Simulation summary

YTl2 (131) surface [No. 65]
functional: r2SCAN
surface energy σ: 0.72 J/m2

Na2Mg3Br8 (10-11) surface [No. 166]
functional: r2SCAN
surface energy σ: 0.21 J/m2

Ti2AuBe2 [P4/mbm], (101) surface
functional: PBEsol
surface energy σ: 2.68 J/m2

Cu3AsTe4 (211) surface [No. 121]
functional: r2SCAN+rVV10
surface energy σ: 0.47 J/m2

CsSCN (001) surface [No. 62]
functional: r2SCAN+rVV10
surface energy σ: 0.21 J/m2

CaPb(BO3)2 [R-3], (11-26) surface
functional: r2SCAN
surface energy σ: 0.87 J/m2

CaPd5Ge2 (103) surface [No. 71]
functional: r2SCAN
surface energy σ: 1.12 J/m2

Lu3Ge4 (113) surface [No. 63]
functional: r2SCAN
surface energy σ: 1.09 J/m2

Sr5Tl3 (102) surface [No. 140]
functional: PBEsol
surface energy σ: 0.50 J/m2

Hf2Ge (321) surface [No. 140]
functional: r2SCAN
surface energy σ: 2.28 J/m2

ZrCuGe2 (001) surface [No. 129]
functional: r2SCAN
surface energy σ: 1.48 J/m2

BaAu2Bi2 (100) surface [No. 11]
functional: r2SCAN
surface energy σ: 0.45 J/m2

Cu2NiTeO6 (111) surface [No. 24]
functional: r2SCAN+U
remark: may be polar
surface energy σ: 1.13 J/m2

CdBiAs [P3m1], (01-12) surface
functional: r2SCAN+rVV10
surface energy σ: 0.60 J/m2

GaO (110) surface [No. 44]
functional: r2SCAN
surface energy σ: 1.06 J/m2

CoSn2 (010) surface [No. 12]
functional: r2SCAN
surface energy σ: 0.97 J/m2